Within GGA-PBEsol, a 2D form of WMoTe4 (+2.4% biaxial strain in its plane) is found to have an ionization energy of 4.94 eV.
Within GGA-PBEsol, orthorhombic MnInAl (#69) is found to have a longest distance from In to its first shell of neighbours of 3.116 Å.
tetragonal sodium borohydride (#137) was studied in GGA-PBEsol, where its density equals 1.222 g/cm³ and its mean distance to the nearest neighbour equals 1.423 Å. Experiment gives NaBH4 (Fm-3m) a density of 1.07 g/cm³.
Within PBE+D3(BJ), TiSn2Se6 (C2/m) (-1% uniaxial strain along [010]) is found to have a lattice constant a of 13.43 Å, a lattice constant b of 3.696 Å, a lattice constant c of 8.825 Å, a density of 5.870 g/cm³, a mean distance to the nearest neighbour of 2.634 Å and a shortest distance from Ti to its first shell of neighbours of 2.578 Å.